{"formula": "CdZnSSe", "sg": "Pmc21", "case": "(010) surface, 7.0 Å film", "xc": "PET-MAD-S 1.6+D3(BJ) (machine-learned potential)", "surface energy [J/m²]": 0.5}
{"formula": "monoclinic GeSiN₂O", "sg": "P2₁", "case": "(100) facet, 19.2 Å film", "xc": "PBEsol", "surface energy [J/m²]": 1.7}
{"formula": "RuCuAl4", "sg": "P4/nmm", "case": "(100) surface, 4.1 Å film", "xc": "PET-OMat-S (machine-learned potential)", "surface energy [J/m²]": 1.3}
{"formula": "δ-Al3Ni2", "sg": "P-3m1", "case": "(0001) surface, 19.6 Å film", "xc": "PBE", "surface energy [J/m²]": 1.7}
{"formula": "monoclinic YIn₂GaN₄", "sg": "Cm", "case": "(010) facet, 7.1 Å film", "xc": "r²SCAN+D3(BJ)", "surface energy [J/m²]": 1.4}
{"formula": "L12 Pt3Zn", "sg": "Pm-3m", "case": "(111) surface, 8.9 Å film", "xc": "PBE", "remark": "doubtful: it includes the strain energy of another functional's geometry", "surface energy [J/m²]": 1.3}
{"formula": "monoclinic ordered Hf₀.₅Ti₀.₅O₂", "sg": "Pc", "case": "(010) facet, 15.0 Å film", "xc": "PBE", "surface energy [J/m²]": 1.3}
{"formula": "WMo2C3", "sg": "P-6m2", "case": "(11-20) surface, 7.2 Å film", "xc": "r2SCAN", "surface energy [J/m²]": 3.7}
{"formula": "epsilon-cobalt monosilicide", "case": "(001) facet, 6.6 Å film", "xc": "PBE", "remark": "doubtful: it includes the strain energy of another functional's geometry", "surface energy [J/m²]": 1.9}
{"formula": "FeB-type TiSi", "sg": "Pnma", "case": "(001) surface, 19.9 Å film", "xc": "PBEsol", "surface energy [J/m²]": 2.7}
{"formula": "hexagonal Re₃Ni", "sg": "P6₃/mmc", "case": "(0001) facet, 4.4 Å film", "xc": "PBE", "surface energy [J/m²]": 2.8}
{"formula": "IrSn2", "sg": "Fm-3m", "case": "(110) surface, 6.7 Å film", "xc": "PET-OMAD-S (machine-learned potential)", "surface energy [J/m²]": 1.0}